Calculated properties

Formula  Symmetry  Case  Functional  Result
stumpflite (PtSb)  -  (10-10) surface plane, 14.6 Å thick film  DFT (PBE)  D(E) averaged from about 0.2 eV below to about 0.2 eV above EF 0.549 states/eV per atom
PbSi6Sn  No. 160  -  DFT-LDA  theoretical occupied-unoccupied gap 0.000 eV